Calculations on a neutral interstitial hydrogen atom in tetragonal Ca$_{2}$PdIn intermetallic (space group P4/mmm) (32-atom cell, from the pure elements) with PET-OMat-S (machine-learned potential) (remark: doubtful: it relaxed to a cell whose proportions differ from the given one's by over 8%) yield an E$_{form}$ of -0.42 eV.
Calculations on the neutral iron vacancy (site 2 of 4) in cubic Fe$_{15}$Si (iron silicide) (space group Pm$\bar{3}$m) (32-atom cell, Fe-rich) with r2SCAN yield an E$_{form}$ of 1.83 eV.
Calculations on a neutral Ga vacancy (4-fold site) in Ca2Pd4Ga3Sb (space group P-4m2) (30-atom cell, from the pure elements) with r2SCAN+SOC (remark: doubtful: it includes the strain energy of another functional's geometry) yield an E$_{form}$ of 0.70 eV.
With MACE-MPA-0 (machine-learned potential), we obtain for the neutral palladium vacancy in hexagonal MnPd$_{3}$ intermetallic (space group P6$_{3}$/mmc) (24-atom cell, Mn-rich) an E$_{form}$ of 1.06 eV.
Calculations on the neutral silver vacancy in tetragonal TiCoAgAl intermetallic (space group P4mm) (32-atom cell, from the pure elements) with r2SCAN+rVV10 (remark: doubtful: it includes the strain energy of another functional's geometry) yield an E$_{form}$ of 0.17 eV.
With PBEsol, we obtain for a neutral Cs vacancy (next to 2 Cs, 6 Rb and 6 Sb) in Cs3Rb2CuSb2 (space group R-3m) (32-atom cell, from the pure elements) an E$_{form}$ of 0.76 eV.
Calculations on the neutral scandium vacancy in tetragonal MgSc$_{2}$ZrO (magnesium scandium zirconium oxide) (space group P4/mmm) (40-atom cell, from the pure elements) with SevenNet-0 (machine-learned potential) yield an E$_{form}$ of 1.63 eV.
Calculations on a neutral C vacancy (site 1 of 2) in NaC2O2 (space group P21/c) (40-atom cell, from the pure elements) with PBEsol yield an E$_{form}$ of 0.82 eV.